DFT results

Zr₅BN₄ (310) surface [I4/m, tetragonal], Zr₅BN₄-terminated, with Zr₅BN₄ beneath
functional: r2SCAN meta-GGA
outer atoms move out from slab middle (N): -0.03 Å
outer atoms move out from slab middle (B): 0.11 Å

Rb₂PtS₂ (011) surface [Immm, orthorhombic], Rb-terminated, with S beneath
functional: r2SCAN+rVV10
outer atoms move out from slab middle (Rb): -0.09 Å

Ba₂Yb(BO₃)₂Cl (101) surface [P2₁/m, monoclinic], Cl-terminated, with 2 O beneath
functional: r2SCAN meta-GGA
outer atoms move out from slab middle (Cl): 0.24 Å

vacancy-ordered double perovskite rubidium hexabromopalladate(IV), (110) slab, terminated by 2 Br, with Rb₂PdBr₂ beneath
functional: r2SCAN+rVV10
outer atoms move out from slab middle (Br): -0.05 Å

L12 ZrRh₃ (110) surface [Pm3̄m, cubic], terminated by half a plane of Rh, with ZrRh beneath
functional: r2SCAN meta-GGA
outer atoms move out from slab middle (Rh): -0.17 Å

CrAs [P63/mmc], (0001) surface, ending in half a plane of As over Cr
functional: r2SCAN meta-GGA
outer atoms move out from slab middle (As): -0.14 Å

BaMnAsF (100) surface [P4/nmm, tetragonal], BaMnAsF-terminated, with BaMnAsF beneath
functional: r2SCAN meta-GGA
outer atoms move out from slab middle (As): -0.05 Å
outer atoms move out from slab middle (Ba): -0.10 Å
outer atoms move out from slab middle (Mn): -0.35 Å
outer atoms move out from slab middle (F): 0.09 Å

zinc gallium oxide spinel (111) surface, terminated by half a plane of Ga, with Zn beneath
functional: r2SCAN meta-GGA
outer atoms move out from slab middle (Ga): -0.25 Å

Ga2SiTe [I-42d], (110) surface, ending in Ga over SiTe
functional: r2SCAN+rVV10
outer atoms move out from slab middle (Ga): -0.59 Å

Rb2MoS4 [Pnma], (100) surface, ending in RbS2 over S, half a plane of Mo and Rb
functional: r2SCAN+rVV10
outer atoms move out from slab middle (S): -0.03 Å
outer atoms move out from slab middle (Rb): 0.01 Å

YMg₂Co (100) surface [P1̄, triclinic], Mg-terminated, with Y beneath
functional: r2SCAN meta-GGA
outer atoms move out from slab middle (Mg): -0.14 Å

LiIrSn4 [I4/mcm], (001) surface, ending in half a plane of Li over 2 Sn
functional: r2SCAN meta-GGA
outer atoms move out from slab middle (Li): -0.18 Å

HoRh₂Si₂ (001) surface [I4/mmm, tetragonal], terminated by half a plane of Ho, with Si beneath
functional: r2SCAN meta-GGA
outer atoms move out from slab middle (Ho): -0.40 Å

MgAu₅Ga (100) surface [P4/mmm, tetragonal], terminated by half a plane of MgAu₂, with Au₃Ga beneath
functional: r2SCAN meta-GGA
outer atoms move out from slab middle (Mg): -0.18 Å
outer atoms move out from slab middle (Au): -0.20 Å

trilithium tantalate (010) surface [Pmn2₁, orthorhombic], terminated by 2 Li, with 2 O beneath
functional: r2SCAN meta-GGA
outer atoms move out from slab middle (Li): -0.15 Å

gillespite II (BaFeSi₄O₁₀), (001) slab, Ba-terminated, with 2 O beneath
functional: r2SCAN+U
outer atoms move out from slab middle (Ba): -0.46 Å

CaNiSi2 [Cmcm], (100) surface, ending in CaNiSi2 over CaNiSi2
functional: r2SCAN meta-GGA
outer atoms move out from slab middle (Ca): 0.04 Å
outer atoms move out from slab middle (Ni): -0.16 Å

C34H18O20Sr5 [P-1], (001) surface, ending in 2 H over half a plane of H, 2 C and 2 C
functional: r2SCAN+rVV10
outer atoms move out from slab middle (H): 0.01 Å

LaCrTeO6 [P-31c], (10-12) surface, ending in 2 O over 2 O and CrTe
functional: r2SCAN+U
outer atoms move out from slab middle (O): -0.02 Å

HoNiAl2 [Cmcm], (001) surface, ending in Al over HoNi
functional: r2SCAN meta-GGA
outer atoms move out from slab middle (Al): -0.11 Å

SbOF₃ (001) surface [P1̄, triclinic], F-terminated, with F beneath
functional: r2SCAN+rVV10
outer atoms move out from slab middle (F): -0.17 Å

C15 LaPt₂ (110) surface [Fd3̄m, cubic], terminated by half a plane of LaPt, with Pt beneath
functional: r2SCAN meta-GGA
outer atoms move out from slab middle (La): -0.21 Å
outer atoms move out from slab middle (Pt): -0.35 Å

orthorhombic potassium metaniobate (010) surface, terminated by half a plane of O, with KNbO beneath
functional: r2SCAN meta-GGA
outer atoms move out from slab middle (O): -0.15 Å

BaMg2P2 [I4/mmm], (101) surface, ending in P over Mg
functional: r2SCAN meta-GGA
outer atoms move out from slab middle (P): -0.08 Å

Ba3Nb5O15 [P4/mbm], (100) surface, ending in O (out of NbO2) over NbO
functional: r2SCAN meta-GGA
outer atoms move out from slab middle (O): -0.13 Å

Ag₂SiTe₃ (001) surface [P2₁/c, monoclinic], Ag-terminated, with Te beneath
functional: r2SCAN+rVV10
outer atoms move out from slab middle (Ag): -1.25 Å

BiAlIrO₆ (0001) surface [P3̄1c, trigonal], terminated by half a plane of Bi, with 3 O beneath
functional: r2SCAN meta-GGA
outer atoms move out from slab middle (Bi): -0.37 Å

lanthanum orthoantimonate (112̄) surface [P2₁/c, monoclinic], terminated by half a plane of O, with O, 2 O, half a plane of O and Sb₂O beneath
functional: r2SCAN meta-GGA
outer atoms move out from slab middle (O): -1.77 Å

Mo₂CoB₂ (112) surface [Immm, orthorhombic], B-terminated, with Mo beneath
functional: r2SCAN meta-GGA
outer atoms move out from slab middle (B): -0.08 Å

YCo₂Ge₂ (101) surface [I4/mmm, tetragonal], terminated by half a plane of Y, with Co beneath
functional: r2SCAN meta-GGA
outer atoms move out from slab middle (Y): -0.33 Å

LaRh₂ZnSi (100) surface [P4/nmm, tetragonal], LaRh₂ZnSi-terminated, with LaRh₂ZnSi beneath
functional: r2SCAN meta-GGA
outer atoms move out from slab middle (La): -0.08 Å
outer atoms move out from slab middle (Zn): -0.03 Å
outer atoms move out from slab middle (Si): 0.08 Å

Zr6C2O3N [C2/m], (131) surface, ending in Zr6C2O3N over Zr6C2O3N
functional: r2SCAN meta-GGA
outer atoms move out from slab middle (O): 0.01 Å
outer atoms move out from slab middle (C): 0.13 Å
outer atoms move out from slab middle (N): 0.07 Å